Simulation summary

According to DFT (r2SCAN), molybdenum hopping between interstitial positions in dinickel silicide (No. 62) (axes b < a < c) has a net atomic charge of Mo from Bader analysis, lowest-energy state of 0.54 e, a magnetic moment of Mo in the lowest-energy state of 0 Bohr magnetons, a defect relaxation volume in the ground state of 24.9 Å^3, a d_min(Mo-Si) in the lowest-energy configuration of 2.43 angstrom and a d_min(Mo-Ni) in the lowest-energy configuration of 2.63 angstrom.
According to r²SCAN on HSE06 geometries, a pair made of a tantalum substitutional on zirconium and an yttrium substitutional on zirconium in m-zirconium(IV) oxide (charge -1, spin 1/2, about C1 symmetry, nucleus: Zr with 7 O at 2.07 to 2.26 Å, 3.46 Å from the atom with the most spin) has a net spin within the atom's Voronoi cell of 0.021 electrons.